First-principles data

Q: What does DFT-PBEsol give for ordered Mg0.5Zn0.5GeO3 [R3]?
A: The cell volume per atom is 9.9 Å3/atom.

Q: What does DFT-PBEsol give for ordered Cd0.6Hg0.4S0.2Te0.8 [R3m]?
A: The cell volume per atom is 32.3 Å3/atom.